DFT results

Crystal & Space group & System & Method & Result \\
\hline
BaSrPdAl & R3m, #160 & - & r2SCAN meta-GGA & a-axis length 4.436 angstrom; cell parameter along the c axis 26.00 angstrom; calculated density 4.028 g/cm³; mean nearest-neighbour distance 2.978 angstrom \\
Mg3NBi & Pm-3m & - & r2SCAN meta-GGA & a-axis length 4.387 angstrom; calculated density 5.818 g/cm³; mean nearest-neighbour distance 2.375 angstrom; smallest first-neighbour distance of bismuth 3.102 angstrom; longest Bi bond length in the first coordination shell 3.102 angstrom \\
Rb2CdF2Cl2 & I4/mmm & - & r2SCAN meta-GGA & a-axis length 4.585 angstrom; cell parameter along the c axis 15.81 angstrom; calculated density 3.919 g/cm³; mean nearest-neighbour distance 2.581 angstrom; smallest first-neighbour distance of cadmium 2.293 angstrom; longest Cd bond length in the first coordination shell 2.558 angstrom \\
Sr2MgIn3 & Cm, #8 & - & r2SCAN meta-GGA & a-axis length 11.84 angstrom; b lattice parameter 5.046 angstrom; cell parameter along the c axis 8.195 angstrom; calculated density 5.004 g/cm³; mean nearest-neighbour distance 3.123 angstrom; conventional unit-cell parameter β 132.5 ° \\
SrAl2Te4 & I422 & -2.25% biaxial strain in the (001) plane & r2SCAN meta-GGA & a-axis length 8.212 angstrom; cell parameter along the c axis 6.780 angstrom; calculated density 4.736 g/cm³; mean nearest-neighbour distance 2.751 angstrom; smallest first-neighbour distance of strontium 3.478 angstrom; longest Sr bond length in the first coordination shell 3.478 angstrom \\
InB3Sb4 & R3m, #160 & at 10 GPa & r2SCAN meta-GGA & a-axis length 3.523 angstrom; cell parameter along the c axis 42.95 angstrom; calculated density 6.844 g/cm³; mean nearest-neighbour distance 2.268 angstrom; avg. 1NN shell distance (Sb site) 2.187 angstrom \\
HfZrRu2Sb2 & P-4m2 & -1.2% uniaxial strain along [110] & r2SCAN meta-GGA & a-axis length 4.436 angstrom; cell parameter along the c axis 6.326 angstrom; calculated density 9.546 g/cm³; mean nearest-neighbour distance 2.721 angstrom; smallest first-neighbour distance of hafnium 2.717 angstrom; longest Hf bond length in the first coordination shell 2.717 angstrom \\
TiSnS2Se2 & P-3m1, #164 & at 6 GPa & r²SCAN+D3(BJ) & a-axis length 3.529 angstrom; cell parameter along the c axis 11.11 angstrom; calculated density 5.386 g/cm³; mean nearest-neighbour distance 2.524 angstrom; mean distance between the tin site and the 6 closest atoms 2.521 angstrom \\